[RPBE] Hf2ScN3(10-12) slab (P-3m1), slab: large: ΔE_F (RPBE) = -2.44 eV
[DFT-r2SCAN] ordered SrGa1.5Al0.5 (P-6m2): compression modulus = 46 GPa
[r2SCAN+U] kagome-staircase V2Ni3O8(111) slab: specific surface energy = 1.1 J/m²
[DFT-r2SCAN] scheelite-type HfSiO4(001) slab: specific surface energy = 1.2 J/m²